DFT results

| crystal | symmetry | theory | remark | mixing energy relative to EuZn$_2$Si$_2$ and EuZn$_2$Ge$_2$ in the I4/mmm structure [meV atom⁻¹] |
|---|---|---|---|---|
| orthorhombic ordered EuZn$_2$Si$_{0.5}$Ge$_{1.5}$ | Amm2, orthorhombic | DFT (r2SCAN) | doubtful: it includes the strain energy of another functional's geometry | 0.358 |